First-principles data

TaN (space group No. 187) (isostructural with WC, [1-100] shear on (0001), isotropic pressure held at 8 GPa, remaining stresses relaxed, stress and strain in excess of their hydrostatic values) was studied in GGA-PBEsol, where its true (Cauchy) shear stress when sheared by 15.7% equals 31.4 GPa, its true (Cauchy) shear stress when sheared by 17.5% equals 30.7 GPa and its true (Cauchy) shear stress when sheared by 21% equals 27.5 GPa. Within GGA-PBEsol, an ordered alloy with As on 1 of 32 Si sites in Si (space group Fd-3m) (neutral Si31As cell of symmetry I-43m, in shear on (111) along [11-2], other stresses relaxed) is found to have a true (Cauchy) shear stress when sheared by 1.4% of 0.52 GPa, a true (Cauchy) shear stress when sheared by 3.5% of 1.31 GPa, a true (Cauchy) shear stress when sheared by 7% of 2.31 GPa, a true (Cauchy) shear stress when sheared by 10.5% of 3.36 GPa, a true (Cauchy) shear stress when sheared by 14% of 4.49 GPa and a true (Cauchy) shear stress when sheared by 17.5% of 5.38 GPa. Within GGA-PBEsol, Ge (space group No. 227) (under (111)[1-10] shear, all other stress components relaxed) is found to have a true (Cauchy) shear stress when sheared by 21% of 5.49 GPa, a true (Cauchy) shear stress when sheared by 22.5% of 5.52 GPa, a true (Cauchy) shear stress when sheared by 24.5% of 5.46 GPa and a true (Cauchy) shear stress when sheared by 28% of 5.26 GPa. Within r²SCAN, a periodically ordered alloy containing 1 Sc_Al per 6 Al lattice sites in AlN (space group No. 186) (wurtzite, charge-neutral Al5ScN6 supercell, space group P31m, (10-10)[-12-10] shear, other stress components relaxed) is found to have a true (Cauchy) shear stress when sheared by 21% of 14.7 GPa, a true (Cauchy) shear stress when sheared by 22.3% of 14.8 GPa, a true (Cauchy) shear stress when sheared by 24.5% of 14.6 GPa and a true (Cauchy) shear stress when sheared by 28% of 13.3 GPa. Si3N4 (space group No. 176) (structure type β-Si3N4, shear loading on (0001) parallel to [-12-10], other σij = 0) was studied in r²SCAN, where its true (Cauchy) shear stress when sheared by 1.4% equals 1.54 GPa, its true (Cauchy) shear stress when sheared by 3.5% equals 3.85 GPa, its true (Cauchy) shear stress when sheared by 7% equals 7.64 GPa, its true (Cauchy) shear stress when sheared by 10.5% equals 11.4 GPa, its true (Cauchy) shear stress when sheared by 14% equals 15.0 GPa and its true (Cauchy) shear stress when sheared by 17.5% equals 18.6 GPa. Within RPBE, Ir (space group No. 225) (under (111)[1-10] shear, all other stress components relaxed) is found to have a true (Cauchy) shear stress when sheared by 1.4% of 2.65 GPa, a true (Cauchy) shear stress when sheared by 3.5% of 6.61 GPa, a true (Cauchy) shear stress when sheared by 7% of 12.7 GPa and a true (Cauchy) shear stress when sheared by 10.5% of 17.5 GPa. GaN (space group P63mc) (wurtzite structure, in shear on (11-22) along [11-2-3], other stresses relaxed) was studied in RPBE, where its true (Cauchy) shear stress when sheared by 21% equals 19.5 GPa, its true (Cauchy) shear stress when sheared by 24.5% equals 20.1 GPa, its true (Cauchy) shear stress when sheared by 26.2% equals 20.0 GPa and its true (Cauchy) shear stress when sheared by 28% equals 18.7 GPa. Within RPBE, RuAl (space group Pm-3m) (in shear on (123) along [11-1], other stresses relaxed) is found to have a true (Cauchy) shear stress when sheared by 1.4% of 1.25 GPa, a true (Cauchy) shear stress when sheared by 3.5% of 3.16 GPa, a true (Cauchy) shear stress when sheared by 7% of 6.39 GPa, a true (Cauchy) shear stress when sheared by 10.5% of 9.64 GPa, a true (Cauchy) shear stress when sheared by 14% of 12.7 GPa and a true (Cauchy) shear stress when sheared by 17.5% of 15.1 GPa. InP (space group No. 216) (under (111)[-1-12] shear, all other stress components relaxed) was studied in GGA-PBEsol, where its true (Cauchy) shear stress when sheared by 21% equals 6.30 GPa, its true (Cauchy) shear stress when sheared by 24.5% equals 7.07 GPa and its true (Cauchy) shear stress when sheared by 28% equals 7.65 GPa. SiC (space group No. 186) (4H phase, sheared along [-12-10] on (10-10), remaining stresses zero) was studied in RPBE, where its true (Cauchy) shear stress when sheared by 21% equals 31.2 GPa, its true (Cauchy) shear stress when sheared by 24.5% equals 33.0 GPa, its true (Cauchy) shear stress when sheared by 28% equals 33.8 GPa, its true (Cauchy) shear stress when sheared by 31.5% equals 33.4 GPa and its true (Cauchy) shear stress when sheared by 35% equals 31.7 GPa. Within r²SCAN, Pt (space group No. 225) (under (110)[001] shear, all other stress components relaxed) (remark: a lower, probably false magnetic state was set aside; sensitive to the electronic smearing; past the first instability in r2SCAN) is found to have a true (Cauchy) shear stress when sheared by 17.5% of 4.59 GPa. Within GGA-PBEsol, C (space group No. 227) (under (111)[11-2] shear, all other stress components relaxed) is found to have a true (Cauchy) shear stress when sheared by 34.1% of 89.8 GPa. W (space group No. 229) (under (112)[-1-11] shear, all other stress components relaxed) was studied in r²SCAN, where its true (Cauchy) shear stress when sheared by 19.2% equals 18.8 GPa and its true (Cauchy) shear stress when sheared by 21% equals 18.2 GPa. La2O3 (space group P-3m1) (A-type structure, in shear on (10-11) along [-12-10], other stresses relaxed) was studied in r²SCAN (remark: the indices depend on the axes' setting, which may be turned 180° about c from the usual one), where its true (Cauchy) shear stress when sheared by 21% equals 4.12 GPa, its true (Cauchy) shear stress when sheared by 24.5% equals 4.50 GPa, its true (Cauchy) shear stress when sheared by 28% equals 4.66 GPa, its true (Cauchy) shear stress when sheared by 31.5% equals 4.63 GPa and its true (Cauchy) shear stress when sheared by 35% equals 4.39 GPa. Within r²SCAN, RhAl (space group No. 221) (under (112)[-1-11] shear, all other stress components relaxed) is found to have a true (Cauchy) shear stress when sheared by 1.4% of 1.59 GPa, a true (Cauchy) shear stress when sheared by 3.5% of 3.34 GPa, a true (Cauchy) shear stress when sheared by 7% of 4.87 GPa, a true (Cauchy) shear stress when sheared by 10.5% of 6.62 GPa, a true (Cauchy) shear stress when sheared by 14% of 8.38 GPa and a true (Cauchy) shear stress when sheared by 17.5% of 9.98 GPa. Within r²SCAN, Au (space group Fm-3m) (in shear on (111) along [11-2], other stresses relaxed) (remark: so low a stress is rough, and there may be a later peak) is found to have a true (Cauchy) shear stress when sheared by 17.5% of 0.36 GPa.